Calculated properties

formula & system & theory & remark & layer-resolved out-of-plane cation–anion polar shift (cation layer 7) [Å] & layer-resolved out-of-plane cation–anion polar shift (cation layer 8) [Å] \\
\hline
Pd(001)/wz-AlN(0001)/Pd(001) heterostructure under short-circuit conditions & 8 cation monolayers numbered in the direction of the polarization, single-domain state, abrupt contacts to face-centred cubic Pd strained onto the film & r²SCAN+rVV10 & not checked against measurements & 0.58 & 0.63 \\